First-principles data

According to DFT (r2SCAN), the (120) Sc₂Si₃ surface (Fdd2, orthorhombic) has a work function of 4.10 eV. According to DFT (r2SCAN), the (110) surface of SrZnIn2Sn (I4mm) has a work function of 3.75 eV. At the DFT (r2SCAN) level, the (010) surface of Sc2SiS (Cmcm) shows a work function of 3.25 eV. According to DFT (r2SCAN), the (101) surface of Hf2Ti2C3 (C2/m) has a work function of 3.49 eV. According to r²SCAN+rVV10, the (011) CdPt₂Sr₂ surface (Immm, orthorhombic) has a work function of 3.34 eV. According to DFT (r2SCAN), the (111) surface of NbFe3Ni12 (Im-3m) has a work function of 4.94 eV. According to DFT (r2SCAN), the (210) A15 AlMo₃ surface (Pm-3n, cubic) has a work function of 4.41 eV. According to DFT (r2SCAN), the (110) surface of ScNiIrSi3 (I4/mmm) (no spin) has a work function of 4.26 eV. At the r²SCAN+rVV10 level, the (12-38) RuMoNb₆ surface (R-3m, rhombohedral) shows a work function of 3.90 eV. At the DFT (r2SCAN) level, the (01-12) surface of Sc2TiN3 (P-3m1) shows a work function of 2.47 eV. At the DFT (r2SCAN) level, the (113) surface of Pt4Si (P4/nmm) shows a work function of 5.49 eV. At the DFT (r2SCAN) level, the (111) surface of Sr2PdAl2 (C2/c) shows a work function of 2.81 eV.